crystal	symmetry	method	result
orthorhombic Ni$_3$Ca$_2$B$_6$	Cmmm	DFT (r2SCAN)	mean Bader basin volume (Ca) 11.0 Å³; mean Bader basin volume (Ni) 11.9 Å³; mean Bader basin volume (B) 9.6 Å³
Tl2HgO2	P21/c	r2SCAN+rVV10	mean Bader basin volume (Tl) 26.9 Å³; mean Bader basin volume (Hg) 24.1 Å³; mean Bader basin volume (O) 13.9 Å³
hexagonal Al$_3$RhNi$_2$Zr$_3$	P$\bar{6}$2m	DFT (r2SCAN)	mean Bader basin volume (Zr) 14.5 Å³; mean Bader basin volume (Ni) 22.0 Å³; mean Bader basin volume (Rh) 29.0 Å³; mean Bader basin volume (Al) 10.3 Å³
tetragonal ZnNi$_{14}$Ti	P4/mmm	DFT (r2SCAN)	mean Bader basin volume (Ti) 8.8 Å³; mean Bader basin volume (Ni) 11.1 Å³; mean Bader basin volume (Zn) 10.4 Å³
orthorhombic RhNiB	Fdd2	DFT (r2SCAN)	mean Bader basin volume (Ni) 11.3 Å³; mean Bader basin volume (Rh) 14.2 Å³; mean Bader basin volume (B) 6.9 Å³
PdAgZn6	P-6m2	DFT (r2SCAN)	mean Bader basin volume (Pd) 18.0 Å³; mean Bader basin volume (Ag) 17.4 Å³; mean Bader basin volume (Zn) 13.2 Å³
Ca2Y3Se6	C2/m	r2SCAN+rVV10	mean Bader basin volume (Ca) 13.7 Å³; mean Bader basin volume (Y) 15.4 Å³; mean Bader basin volume (Se) 36.3 Å³
monoclinic Sr$_4$NCl$_5$	C2/m	r2SCAN+rVV10	mean Bader basin volume (Sr) 18.7 Å³; mean Bader basin volume (N) 25.0 Å³; mean Bader basin volume (Cl) 34.7 Å³
trigonal thallium pyrovanadate	P$\bar{3}$m1	DFT (r2SCAN)	mean Bader basin volume (Tl) 28.2 Å³; mean Bader basin volume (V) 7.7 Å³; mean Bader basin volume (O) 15.7 Å³
CsRb(N3)2	I422	DFT (r2SCAN)	mean Bader basin volume (Cs) 35.4 Å³; mean Bader basin volume (Rb) 28.4 Å³; mean Bader basin volume (N) 16.5 Å³
monoclinic PtIrLa$_4$	C2/c	DFT (r2SCAN)	mean Bader basin volume (La) 29.3 Å³; mean Bader basin volume (Ir) 37.0 Å³; mean Bader basin volume (Pt) 37.7 Å³
orthorhombic AlRh$_5$Fe$_2$	Pbam	DFT (r2SCAN)	mean Bader basin volume (Fe) 10.0 Å³; mean Bader basin volume (Rh) 16.6 Å³; mean Bader basin volume (Al) 4.9 Å³